Calculated properties

RPBE//r2SCAN+rVV10 gives the reaction Si2H6 → SiH3* + SiH3* (dissociative adsorption) on clean Ru(0001) (in-plane supercell area 1.01 nm²) (remark: not checked against measurements; other bonds change too) an E_rxn (product vs. separated reactants) of -3.87 eV. r2SCAN+rVV10//rev-vdW-DF2 gives the bond scission of adsorbed CH3O that gives CH3* and O* on molybdenum (111) (remark: not checked against measurements) a ΔE_rxn (species adsorbed separately) of -1.13 eV. rev-vdW-DF2 predicts that the reaction CCH2CHC* + O* → CCHCHC* + OH* on Ir(211) (remark: not checked against measurements) has a ΔE_rxn (species adsorbed separately) of 0.01 eV. HSE06-D3(BJ)//r2SCAN+rVV10 predicts that the reaction O-H* + (O)2Zr(NMe2)2* → (O)3Zr(NMe2)* + HNMe2 (later ligand exchange; following O-H* + Zr(NMe2)4 → O-Zr(NMe2)3* + HNMe2 and then O-H* + O-Zr(NMe2)3* → (O)2Zr(NMe2)2* + HNMe2; the grafted Zr is bonded to two O of the surface) on amorphous SiO2 with 4.1×10¹⁴ OH/cm² (in-plane supercell area 1.45 nm²) (remark: not checked against measurements; may be largely strain; one patch of a glass that a learned potential made) has a ΔE_rxn (separated products) of 0.30 eV, a reaction energy to the adsorbed products, before desorption of -0.69 eV and a product desorption energy of 0.99 eV. RPBE//rev-vdW-DF2 gives the surface reaction WOF4(ads) + AlH2(ads) → WOF3(ads) + AlH2F(ads) on W(110) (remark: this method puts whole depositions too far uphill) a ΔE_rxn (species adsorbed separately) of -1.93 eV. optB88-vdW//rev-vdW-DF2 gives the conversion of adsorbed C2H4 and adsorbed oxygen into adsorbed CH2CH and adsorbed OH on Rh(111) (remark: not checked against measurements) a ΔE_rxn (species adsorbed separately) of 0.33 eV.